Computed values

Si(100) slab with HBr uptake of 6.8 molecules per square nanometre, built from the bare p(2×2) surface with buckled dimers, 1.18 nm² supercell / RPBE//r2SCAN+rVV10 (remark: a rebuilt layer, which a real surface needn't reach; r2SCAN+rVV10 missed its lab check on level shifts) / shift of the vacuum level from the unmodified surface (against the potential deep in the slab): 0.38 eV
amorphous SiO2 with 4.1 OH per nm², reaction O-H* + Hf(NMe2)4 → O-Hf(NMe2)3* + HNMe2 (Hf(NMe2)4 = tetrakis(dimethylamido)hafnium) at a full inhibitor layer of tris(dimethylamino)(methyl)silane (bound by SiMe(NMe2)3 + H* → SiC5H15N2* + C2H7N; 1.4 per nm²), less one molecule per cell,, 1.45 nm² cell / rev-vdW-DF2//r2SCAN+rVV10 (remark: not checked against measurements; one patch of a glass that a learned potential made; other bonds change too; the slab has a lower form) / reaction energy (from the separated reactants to the adsorbed products): -2.66 eV / reaction energy (from the separated reactants to the separated products): -2.06 eV